Formula & Case & Functional & Remark & Shortest Mg-C distance from the solute [Å] & Shortest Mg-Al distance from the solute [Å] & Bader charge of the Mg solute [e] & Voronoi volume of the Mg solute [Å³] \\
\hline
Mg substituting for Cu at the coincidence interface of Al-terminated θ-CuAl2(001) with two sheets of graphene & most stable site, one solute atom per 1.08 nm², matched at 3:20 surface cells, rotated by 15°, graphene strained by 3.5% and -0.4% & r²SCAN+rVV10 & an idealized interface, with no sites tried inside the graphene & 2.57 & 2.77 & 1.49 & 19.5 \\